First-principles data

Calculations on Nb7Cr (I4/mmm, No. 139) with GFN1-xTB (tight binding) yield a volume of 17.7 Å³/atom. Calculations on α-alane (aluminum hydride) (P = 20 GPa) with GGA-PBEsol yield a lowest optical phonon at the zone centre (negative if imaginary) of 294.4 cm⁻¹, a mean electronic relative permittivity of 6.238, a long-wavelength refractive index (mean over directions) of 2.498 and a birefringence (extraordinary less ordinary index) of -0.067. Calculations on InAl5SbAs5 (P3m1, No. 156) with SevenNet-0 (machine-learned potential) yield a shear modulus (Hill average) of 24.39 GPa, a Young's modulus (Hill average) of 64.22 GPa, an elastic constant C11 of 91.65 GPa, an elastic constant C12 of 44.45 GPa, an elastic constant C13 of 36.23 GPa and an elastic constant C33 of 108.3 GPa. With DFT-LDA, we obtain for Ta2Fe3Ni (R-3m, No. 166) (120-degree spin ordering) a net magnetic moment of 0.00 μB/atom.